## cubic CoSi2 (Fm-3m), Cr at the Co position
RPBE on r²SCAN geometries results
local magnetic moment on Cr: 1.55 μ_B

## trigonal Ta2C (P-3m1), Cr at the Ta position
optB86b-vdW on r²SCAN geometries results
local magnetic moment on Cr: 0 μ_B